Calculated properties

formula  space group  method  result
Sc5Pt  C2/m  DFT (r2SCAN)  average Bader volume of Sc 19.6 Å³; average Bader volume of Pt 35.0 Å³
Hg2ZnBr6  C2/c  r²SCAN+rVV10  average Bader volume of Hg 23.3 Å³; average Bader volume of Zn 13.6 Å³; average Bader volume of Br 36.3 Å³